Compound & Symmetry & Functional & Remark & Result \\
\hline
RbCs₃Cl₄ & Cmmm, #65 & r2SCAN & doubtful & hole mass (harmonic mean over directions) 1.935 m_e \\
RbCs₃As₄H₄ & P1, #1 & r2SCAN+D4 & - & hole mass (harmonic mean over directions) 0.564 m_e; energy of mixing from CsAsH and RbAsH in the C2/m structure 3.680 meV/atom \\
GaInCdTe₂S₂ & P1, #1 & TASK & - & hole mass (harmonic mean over directions) 0.395 m_e \\
CsGeSbI6 & P312 & LDA & doubtful: it relaxed to a cell whose proportions differ from the given one's by over 8% & hole mass (harmonic mean over directions) 1.444 m_e; shear modulus (Hill average) 3.89 GPa; Young's modulus (Hill average) 10.64 GPa; elastic constant C11 25.90 GPa; elastic constant C12 17.84 GPa \\
Ca₄PBiBrCl & P2/m, #10 & r2SCAN & - & hole mass (harmonic mean over directions) 0.464 m_e; highest zone-centre vibration of the computed cell 260.6 cm⁻¹ \\
RuSr₂H₆ & Fm-3m, #225 & LDA & doubtful & hole mass (harmonic mean over directions) 5.451 m_e \\
VRhBa₂O₆ & Fm-3m, #225 & HSE06 & doubtful & hole mass (harmonic mean over directions) 2.182 m_e \\
Zr₂S₃Se & Pm, #6 & rVV10 & - & hole mass (harmonic mean over directions) 0.676 m_e; shear modulus (Hill average) 23.38 GPa; Young's modulus (Hill average) 58.05 GPa; Poisson's ratio (Hill average) 0.241 \\
CdLiRbS₂ & I-4m2, #119 & LDA & - & hole mass (harmonic mean over directions) 0.586 m_e \\
AlInCaCl₆ & P312, #149 & HISS & doubtful & hole mass (harmonic mean over directions) 0.767 m_e \\
Al₃InZn₂O₈ & R-3m, #166 & PBEsol & - & hole mass (harmonic mean over directions) 1.766 m_e; shear modulus (Hill average) 90.70 GPa; Young's modulus (Hill average) 233.1 GPa; elastic constant C11 308.0 GPa; elastic constant C12 111.7 GPa \\
ScSbO4 & P21/c & PBEsol & - & hole mass (harmonic mean over directions) 1.824 m_e; shear modulus (Hill average) 95.23 GPa; Young's modulus (Hill average) 243.7 GPa; Poisson's ratio (Hill average) 0.280; longitudinal speed of sound in a polycrystal 7.598 km/s \\
GaAsO4 & Cmmm & r2SCAN & - & hole mass (harmonic mean over directions) 1.335 m_e; shear modulus (Hill average) 125.2 GPa; Young's modulus (Hill average) 315.9 GPa; Poisson's ratio (Hill average) 0.262; longitudinal speed of sound in a polycrystal 8.016 km/s; transverse speed of sound in a polycrystal 4.556 km/s \\
InScSSe & R3m, #160 & AK13 & - & hole mass (harmonic mean over directions) 0.313 m_e \\
Mg₂AgBO₄ & I-42m, #121 & r2SCAN & - & hole mass (harmonic mean over directions) 1.362 m_e \\
CdMg3STe3 & R3m & r2SCAN & doubtful & hole mass (harmonic mean over directions) 0.438 m_e \\
PbCd₆Te₇ & R3m, #160 & r2SCAN & - & hole mass (harmonic mean over directions) 0.367 m_e \\
InRb₃H₆ & Fm-3m, #225 & WC & - & hole mass (harmonic mean over directions) 1.672 m_e \\
Al4P3As & R3m & r2SCAN+D3(BJ) & - & hole mass (harmonic mean over directions) 0.363 m_e \\
Al₂GaB₂As₅ & R3m, #160 & r2SCAN & - & hole mass (harmonic mean over directions) 0.196 m_e \\
SnInRbBr₆ & P312, #149 & r2SCAN & doubtful: two programs disagree under PBEsol & hole mass (harmonic mean over directions) 6.041 m_e \\
Rh₂Hf₂AsP & P-4m2, #115 & r2SCAN & - & hole mass (harmonic mean over directions) 0.273 m_e \\
ZnCd₃Te₄ & P3m1, #156 & LMBJ & - & hole mass (harmonic mean over directions) 0.372 m_e \\
Al2PAs & C2/m & TM & doubtful & hole mass (harmonic mean over directions) 0.309 m_e \\
Zn₄Mg₃Te₇ & R3m, #160 & PBEsol & - & hole mass (harmonic mean over directions) 0.282 m_e; shear modulus (Hill average) 16.61 GPa; Young's modulus (Hill average) 44.17 GPa; elastic constant C11 69.58 GPa; elastic constant C12 30.42 GPa \\
Rb2PN5 & Fmmm & r2SCAN+D3(BJ) & doubtful & hole mass (harmonic mean over directions) 9.200 m_e \\
InIBr2 & Cm & LDA & doubtful & hole mass (harmonic mean over directions) 1.585 m_e \\
Al₇NAs₆ & R3m, #160 & r2SCAN & - & hole mass (harmonic mean over directions) 0.319 m_e \\
Ag2GaBSSe3 & P1 & PBEsol & - & hole mass (harmonic mean over directions) 0.704 m_e; shear modulus (Hill average) 23.53 GPa; Young's modulus (Hill average) 63.09 GPa; highest zone-centre vibration of the computed cell 602.4 cm⁻¹; energy of mixing from Ag2B2SSe3 and Ag2Ga2SSe3 in the C2 structure -1.129 meV/atom; Poisson's ratio (Hill average) 0.340 \\
PdLiCsF₆ & P312, #149 & r2SCAN+D3(BJ)-ATM & doubtful & hole mass (harmonic mean over directions) 5.786 m_e \\
AsOCl (arsenic oxychloride) & P4/nmm, #129 & r2SCAN+D3(BJ) & - & hole mass (harmonic mean over directions) 0.821 m_e \\
Sn₂RbCsF₆ & Amm2, #38 & PBEsol & - & hole mass (harmonic mean over directions) 0.745 m_e; shear modulus (Hill average) 6.13 GPa; Young's modulus (Hill average) 16.25 GPa; Poisson's ratio (Hill average) 0.325; longitudinal speed of sound in a polycrystal 2.373 km/s \\